First-principles data

When TiOS (space group P2₁/m) is calculated with HSE06, the calculated band gap is 1.5 eV.